Simulation summary

* TiAl2 in I41/amd: phonons alone in r2SCAN, at 300 K electron MFP at 300 K from r²SCAN 13.1 nm
* yttrium rhodium carbide (YRh3C) in Pm-3m: phonons alone in r2SCAN, at 300 K electron MFP at 300 K from r²SCAN 46.6 nm